Calculated properties

With r2SCAN, we obtain for Ru replacing Hf at the I_2 fault, (0001) plane, in hafnium in P6₃/mmc (remark: this method missed its lab check; a lower structure may be missing) a change in fault energy per 1% of sites, estimated for a dilute random solid solution of -6.7 mJ/m².